Computed values

With r²SCAN+rVV10, harmonic, we obtain for half-Heusler PtScSb (F4̄3m, No. 216) a r2SCAN+vdW rms vibrational amplitude of Sb per Cartesian direction at 298 K of 0.0665 angstrom.